DFT results

Task: estimate the r2SCAN+rVV10 result for Mg4(BH4)(BO3)2F (C2/c).
Answer: volume 13.5 Å³/atom

Task: estimate the PBEsol+DMFT at 600 K with a fixed double counting result for Li5Ni4N4 (P-6m2).
Answer: magnetic ions' share of the states at the poorer edge of the gap by DMFT, taken as 0 if there is no gap or a wide band sets it 0.00 %

Task: estimate the r2SCAN+U+rVV10 result for NiNbF8 (P-1).
Answer: density 3.98 g/cm³ and energy above competing phases 17 meV/atom

Q: What does r2SCAN+U give for SrFe5OsO11 (P63mc)?
A: The volume is 11.1 Å³/atom.

Q: What does r2SCAN give for NaAlPo2 (I-42d)?
A: The calculated band gap is 1.54 eV.

Task: estimate the r2SCAN+rVV10 result for Zn2In2Se5 (P63/mmc).
Answer: volume 26.4 Å³/atom

Task: estimate the r2SCAN+rVV10 result for Hf3P2S3 (P2/m).
Answer: calculated band gap 0.00 eV

Task: estimate the r2SCANh result for B2O3 (P32).
Answer: calculated band gap 10.16 eV
In the lab, B2O3 (amorphous) shows an optical gap of 7.2 eV (UV absorption edge).

Q: What does r2SCAN give for Ru3Pd (Cmcm)?
A: The formation energy is 0.18 eV/atom.

Q: What does r2SCAN give for Mg2Fe2Tc2O9 (P-3c1)?
A: The largest atomic moment is 3.73 μB, the magnetisation is 0.00 T and the lead of parallel spins over the best other order is -322 meV per magnetic atom.

Q: What does r2SCAN+rVV10 give for GeSb2S7 (P21)?
A: The density is 3.43 g/cm³, the energy above competing phases is 47 meV/atom and the cohesive energy is 3.35 eV/atom.

Q: What does r2SCAN+DMFT at 600 K with a fixed double counting, paramagnetic give for CaRu2Ge2 (I4/mmm)?
A: The paramagnet's gap by DMFT is 0.0 eV, the mass enhancement by DMFT is 1.11, the electronic heat capacity coefficient γ by DMFT, per formula unit is 4.2 mJ/(mol K²), the largest instantaneous local moment along one axis by DMFT is 1.43 μB and the paramagnet's largest lasting local moment along one axis by DMFT is 0.05 μB.